| Compound | Space group | System | Functional | Remark | Top optical phonon [cm-1] |
|---|---|---|---|---|---|
| RuVO$_{4}$ | No. 14 | - | SevenNet-0 (machine-learned potential) | without LO-TO splitting | 511 |
| PbSiGe | Cm | - | SevenNet-0 (machine-learned potential) | doubtful: it relaxed to a cell whose proportions differ from the given one's by over 8%; without LO-TO splitting | 364 |
| rock-salt TiN | Fm-3m | -1.5% uniaxial strain along [001] | MEAM (force field) | without LO-TO splitting | 526 |
| MnMoCS | No. 187 | - | MACE-MPA-0 (machine-learned potential) | without LO-TO splitting | 372 |